Calculated properties

Compound, Symmetry, System, Functional, Remark, Result
substitutional Hf on one Si site 0.4 Å below the Si-terminated TaSi2(10-12) surface, -, -, r2SCAN+rVV10 on rescaled rev-vdW-DF2 geometries, the same calculation in rev-vdW-DF2 missed its lab check on pure metals, "substitution energy (Hf taken from solid Hf, Si returned to solid Si) 0.89 eV; segregation energy (from the like site 4.2 Å deep, negative if this site is favored) -0.71 eV"
"a-InGaZnO4 (low density, 4.75 g/cc)", -, "O atom (bonded to 2 In and 1 Ga; to 3 In and 1 Ga without the defect; 2.69 Å from the defect) at an O vacancy holding two H (charge 0; as two H on metals; the missing O was bonded to 2 In and 1 Ga; nearest metals Ga at 1.9 Å, In at 2.3 Å, In at 2.3 Å, In at 3.5 Å and Zn at 4.0 Å)", HSE06 on r2SCAN geometries, such values missed their lab check; a learned potential made the glass, quadrupole coupling C_Q of ¹⁷O 4.58 MHz
wurtzite-structure GaN with 8.33% of its cation sites occupied by In, -, "zero stress, one Ga44In4N48 special quasirandom structure (SQS)", r2SCAN, the same calculation in r2SCAN+rVV10 missed its lab check, optical permittivity perpendicular to c 5.54; optical permittivity along c 5.71
CNH* dissociation into NH* and C* on the Co/Si-terminated CoSi(100) surface, -, -, rev-vdW-DF2, this method missed its lab check, activation barrier from the adsorbed reactant 1.87 eV
CoIn5Y, "P4/mmm, #123", r2SCAN lattice parameters and atomic positions, PBEsol + Boltzmann transport with a constant relaxation time, the same calculation in r2SCAN missed its lab check on Hall coefficients for a constant mean free path, ordinary weak-field Hall coefficient at 295 K (negative if electron-like) (field along a) 1.99 ×10⁻¹⁰ m³/C; ordinary weak-field Hall coefficient at 295 K (negative if electron-like) (field along c) -3.25 ×10⁻¹⁰ m³/C; ordinary weak-field Hall coefficient at 295 K (negative if electron-like) (averaged over directions) 0.242 ×10⁻¹⁰ m³/C
wurtzite AlN, "P63mc, #186", "Mo replacing Al, orientation-averaged, defect charge +1, spin moment 2 μ_B, concentration 1·10²⁰ cm⁻³, neglecting scattering by free electrons and holes", HSE06 (partly with r2SCAN force constants) + T-matrix and Boltzmann transport, the same calculation in r2SCAN missed its lab check on dopants that give free carriers; the defect's scattering is probably a little low; leaves out scattering by the defect's spin or reorientation, lattice thermal conductivity at 300 K (with only the defect's force-constant change) 209 W/(m K)
amorphous indium gallium zinc oxide (In:Ga:Zn = 3:1:1 in atomic ratio) with interstitial hydrogen, -, "q = -1, H attached to an O that binds In at 2.24 Å, 2.31 Å and 2.65 Å, with the second-nearest O 1.83 Å from H", r2SCAN, a learned potential made the glass; this method's wavenumbers just missed their lab check, harmonic O-H stretch wavenumber 3489 cm-1; O-H bond length 0.979 Å; Bader charge of H 0.59 e
"a 5-atom Mo cluster on bare WC(0001), ending in W", -, lowest flat-lying form, r2SCAN+rVV10, -, shortest Mo-Mo distance within the cluster 2.30 Å; shortest distance to a surface W atom 2.56 Å; net Bader charge on the cluster -0.40 e; net Hirshfeld spin moment on the cluster 0.0 μB; adhesion energy against the free cluster frozen in this shape (positive if bound) 16.15 eV
amorphous 1:3:6 indium-gallium-zinc oxide, -, "Ga atom (bonded to 4 O; 2.07 Å from the defect) at an O vacancy (charge +2; the missing O was bonded to 1 Ga and 3 Zn; nearest metals Ga at 2.1 Å, Zn at 2.4 Å, Zn at 2.4 Å, Zn at 2.6 Å and Zn at 2.9 Å)", LAK on r2SCAN geometries, such values missed their lab check; a learned potential made the glass; includes a lasting rearrangement of the glass, quadrupole coupling C_Q of ⁷¹Ga 19.9 MHz
amorphous SiO2 with 4.1 OH per nm², -, "reaction O-H* + HfCp(OMe)3 → O-Hf(C5H5)(OMe)2* + MeOH (HfCp(OMe)3 = (cyclopentadienyl)trimethoxohafnium) at a full inhibitor layer of acetic acid (bound by AcOH + OH* → C2H3O2* + H2O; 3.4 per nm²), less one molecule per cell,, 1.45 nm² cell", HSE06-D3(BJ)//r2SCAN+rVV10, not checked against measurements; one patch of a glass that a learned potential made; the slab has a lower form, "transition-state energy (relative to the separated reactants) -0.63 eV; activation barrier (from the adsorbed state) 0.41 eV; shift of the transition-state energy by the inhibitor (inhibited less uninhibited surface, each at its best site) 0.54 eV; reaction energy (from the separated reactants to the adsorbed products) -1.26 eV; reaction energy (from the separated reactants to the separated products) -0.85 eV"
amorphous ternary oxide containing gallium and zinc in a mole ratio of 1 to 1, -, "Ga atom (bonded to 4 O at 1.80 to 1.86 Å) (the higher in coupling of 2 such), undefected host, quenched structure no. 1", r2SCAN with semicore states, "such values missed their lab check; a learned potential made the glass; the sign means little, as η is near 1", quadrupole coupling C_Q of ⁷¹Ga -15.2 MHz
diamond cubic Si, Fd-3m, "Pt on Si's site, net spin 1 μB at charge +1 and 0 μB at charge 0", DD-r2SCAN, the spin is unsure; such values missed their lab check, emission width at 0 K (hole capture at charge 0) 0.11 eV
Ge-Sn bond breaking by HF2⁻(aq) in GeSn modeled as a GeF3-SnH3 cluster, -, "3 added explicit waters, c(etchant) = 1 mol/L, along the associative path", r2SCAN-D4/SMD//B3LYP-D4, "this method missed its lab check; B3LYP-D4 and ωB97M-V disagree, so the saddle may be misplaced", "Gibbs energy barrier at 25 °C (largest rise from the reactants or any minimum reached first) 92.7 kJ/mol; log10 of the Eyring rate per bond in s⁻¹ (25 °C, 1 mol/L of etchant) -3.4"
B at the Mo(110)/N-terminated wurtzite AlN(000-1) coincidence interface, -, "on the highest-compression Mo site, 1 solute per 0.84 nm², 6:5 surface-cell ratio, 19.5° in-plane rotation, AlN under 1.4% and -0.6% strain", r2SCAN, "not checked against measurements; an idealized interface, with no sites tried inside the AlN", segregation energy from an interstitial site in bulk Mo (negative if bound) -1.62 eV
gas-phase dissociative electron attachment e⁻ + WO2(NEtMe)2 → WO2(NEtMe)⁻ + NEtMe, -, -, r2SCAN-D4//ωB97X-D3(BJ), not checked against measurements, thermochemical threshold energy at 0 K 2.14 eV
the reaction Mo(NH2)I4* → Mo(NH)I4* + H* on Mo/N-terminated β-Mo2N(001), -, -, harmonic transition-state theory on optB88-vdW//rev-vdW-DF2, the same calculation in rev-vdW-DF2 missed its lab check on barriers, log10 of the forward rate constant in s⁻¹ (200 °C) 2.4; log10 of the forward rate constant in s⁻¹ (300 °C) 4.3; log10 of the forward rate constant in s⁻¹ (400 °C) 5.7